Computed values

| Crystal | Symmetry | System | Functional | Remark | Result |
|---|---|---|---|---|---|
| Si(OSiH₃)₃–OH + H2O (aqueous Si–O cleavage assisted by NH₃, SiO₂ cluster model) | - | 3 further explicit waters, etchant at 1 mol/L, associative path | ωB97M-V/SMD//B3LYP-D4 | this method missed its lab check | electronic energy of the fourth transition structure (breaking of the Si–O bond) measured from the reactants at infinite separation -15.1 kJ mol⁻¹; electronic energy of the post-reaction complex with respect to the separated reactants -56.9 kJ mol⁻¹ |
| β-Si3N4 | P63/m | Al on Si's site next to Si on N's site, on the N site with 3 Si neighbours at a mean 1.73 Å, net spin 0 μB at charge +2 and 1 μB at charge +1 | HSE06 + one-dimensional multiphonon theory | it has rearranged away from the named sites; one charge is never the lowest (negative U); such values missed their lab check badly, and real capture can be far faster | direct non-radiative multiphonon capture cross-section for holes at 300 K, defect initially in charge state +1 4.4e-19 cm²; direct non-radiative multiphonon capture cross-section for holes at 150 K, defect initially in charge state +1 3.3e-20 cm²; direct non-radiative multiphonon capture cross-section for holes at 450 K, defect initially in charge state +1 1.4e-18 cm²; C_p (300 K, direct multiphonon capture, defect charge q = +1 before capture) 5.1e-12 cm³/s; thermal activation energy of σ_p near 300 K, hole capture by the defect in charge state +1 0.08 eV |
| the reaction Ni(CO)4* → Ni(CO)3* + CO* on Si-terminated NiSi2(111) precovered with 5.2 H per nm² | - | 1.15 nm² cell | optB88-vdW//rev-vdW-DF2 | the same calculation in rev-vdW-DF2 missed its lab check on clean surfaces' barriers | transition-state destabilization relative to the clean surface, both energies referenced to the gas (positive = less stable) -0.04 eV |
| Ti interstitial in a-LaAlO₃ | - | charge +1, mean over cells | DFT (r2SCAN) | a learned potential made the glass; charge or spin leaves the guest in some cells | Bader charge of Ti in the initial state of the migration 1.27 e; net magnetic moment (spin) before the hop 2 Bohr magnetons; minimum Ti–neighbour separation at the beginning of the migration path 1.97 angstrom; host strain energy at the start of the migration path 3.24 eV |
| reaction Si2Cl6* → 2 SiCl3* on Si-terminated IrSi(011) (axes b < a < c) precovered with 2.5 CH2CHCH2 per nm² | - | 1.57 nm² cell | rev-vdW-DF2 | this method missed its lab check on clean surfaces' barriers; the barrier may be too high, as the path starts above the reactants' lowest state; the barrier may be too low, as DFT didn't follow the whole path | activation energy from the adsorbed reactant 2.32 eV; apparent activation barrier, referenced to the gas-phase reactant 1.80 eV |
| first intermediate for cleavage by aqueous F⁻ of the Si–Ge bond joining Si(GeH₃)(OH)₂ to GeH₃ in a SiGe cluster model | - | 4 further explicit waters, etchant at 1 mol/L, associative path; at this point: adduct | B3LYP-D4/C-PCM | - | Si–Ge distance to the leaving group 2.511 angstrom; d(Si–F) of the new bond 1.787 angstrom; new bond–leaving group bond angle 178 deg |
| (101)-twinned MnP-type NiSi with Ni replaced by Co at the twin boundary | - | 0.99 solute atoms per nm² | LAK + Landauer transport | the same calculation in r2SCAN missed its lab check on pure metals' clean boundaries; a lower structure may exist; the solute hardly binds there; the solute's site lies off the boundary plane; may not be converged | solute contribution to the specific grain boundary resistance 0.18 fΩ m²; AR 1.94 fΩ m²; average reflection probability R 54.5 %; Landauer conductance divided by cross-sectional area 0.2814 ×10¹⁵ S/m² |
| interstitial hydrogen in amorphous InGaZnO₄ quenched at 270 K/ps | - | mean over samples | DFT (r2SCAN) | a learned potential made the glass; the activation energy is too high, to judge by measurements | long-range diffusion barrier relative to the most stable site, q = +1 1.33 eV |
| amorphous In-Ga-O with In:Ga = 1:2 | - | In atom (bonded to 5 O at 2.11 to 2.24 Å), defect-free, quenched sample 7 | HSE06 on r2SCAN geometries | such values missed their lab check, which had only other elements; a learned potential made the glass | ¹¹⁵In nuclear quadrupole coupling constant (C_Q) -222 MHz |
| diamond-cubic Ge | Fd-3m | Sr on Ge's site, charge -2, Sr relaxed off the site, like an interstitial beside a vacancy, no free-carrier scattering, 1e20 defects/cm³ | r2SCAN + T-matrix and Boltzmann transport | this method missed its lab check on dopants that give free carriers; rough, as an atom is too loosely held to be harmonic | lattice thermal conductivity suppression (1 − κ_L/κ_L,0) at 300 K 65 %; 1/κ_defective − 1/κ_pristine at 300 K 31 m K/kW |
| the aqueous cleavage of the Ge-H bond of GeH(SiH3)2-H (a cluster model of SiGe) by OH⁻ with N(CH3)4⁺ | - | 3 further explicit waters, etchant at 1 mol/L, its parts already together, direct path with no adduct | PBE0-D3(BJ)/SMD//B3LYP-D4 | this method missed its lab check; the change with temperature is unreliable; rough, as its top isn't a saddle; ωB97M-V's barriers for Ge and SiGe are far above those from measured etch rates | log10(k_Eyring/s⁻¹) per bond at 80 °C with 1 mol/L pre-associated etchant -7.8 |
| adsorbate-free Mo(110) | - | band of the rock of CH3 bonded to C (mixed with the torsion of CH3 bonded to C; skeletal bend at CH bonded to two C and N; the 8th highest in wavenumber of 8 such; one mode per cell) at the reacting site after the step SiH3(NiPr2) → SiH3* + NiPr2*, 1.1 nm² cell | r2SCAN+rVV10 | the product may have lower forms | band composition (share of the assigned motion) 39 % |
| reaction AlH(N(CH3)2)* → Al(N(CH3)2)* + H* on Al/Cu-terminated η2-CuAl(001) (axes b < c < a) | - | - | harmonic transition-state theory on optB88-vdW//rev-vdW-DF2 | the same calculation in rev-vdW-DF2 missed its lab check on barriers | log10 k_fwd (s⁻¹) at 200 °C 4.4; log10 k_fwd (s⁻¹) at 300 °C 6.0; log10 k_fwd (s⁻¹) at 400 °C 7.0; 300 °C reverse rate constant per site at unit coverages, log10(k/s⁻¹) 8.0 |
| Mo₃Al | Pm3̄n, no. 223 | C diffusing interstitially, under 1 bar each of CH4 and H2, as if the solution stayed dilute and no compound formed | r2SCAN + harmonic transition-state theory | not checked against measurements | base-10 logarithm of the permeability in atoms per meter per second at 100 °C -28.1; base-10 logarithm of the permeability in atoms per meter per second at 400 °C -3.1; base-10 logarithm of the permeability in atoms per meter per second at 800 °C 8.7 |
| tetragonal (P42/nmc) HfO2 with Mg on 3.12% of the cation sites, compensating vacancies on 1.56% of the O sites and uncompensated vacancies on 1.56% of the O sites | - | stress-free, one quasi-random Hf31MgO62 cell | r2SCAN+rVV10 | this method missed its lab check; the tetragonal cell is distorted, and is tetragonal only on average | energy relative to the polar orthorhombic Pca2_1 phase 56.8 meV per formula unit |
| gas-phase silylation reaction HfI₄ + SiHCl₃ → Hf(SiCl₃)I₃ + HI | - | - | ωB97M-V//ωB97X-D3(BJ) | - | κ_Eck at 100 °C for the highest-lying TS 1; κ_Eck at 200 °C for the highest-lying TS 1; κ_Eck at 300 °C for the highest-lying TS 1; κ_Eck at 400 °C for the highest-lying TS 1 |